DFT results

According to rev-vdW-DF2, the reaction MoO2I* → MoOI* + O* on Mo(110) precovered with 6.2 O per nm² (1.12 nm² cell) (remark: this method missed its lab check on clean surfaces' barriers; the layer rearranges into a higher form than its reference, and a lower one may exist; the clean surface's value is doubtful) has a transition-state energy relative to that on the clean surface, both referenced to the gas phase of 1.65 eV.

At the r2SCAN+rVV10//rev-vdW-DF2 level, the reaction N2H4* → 2 NH2* on Ru(0001) precovered with 1.3 (EtCp) per nm² (cell cross-section 1.59 nm^2) (remark: the same calculation in rev-vdW-DF2 missed its lab check on clean surfaces' barriers; the clean surface's cell may differ in width) shows a transition-state energy relative to that on the clean surface, both referenced to the gas phase of 0.31 eV.

According to r2SCAN+rVV10//rev-vdW-DF2, the reaction C2H2* → 2 CH* on Rh(111) precovered with 6.0 CO per nm² (1.01 nm² cell) (remark: the same calculation in rev-vdW-DF2 missed its lab check on clean surfaces' barriers; the slab's lower magnetic state isn't used; the clean surface's value is doubtful) has a transition-state energy relative to that on the clean surface, both referenced to the gas phase of 0.09 eV.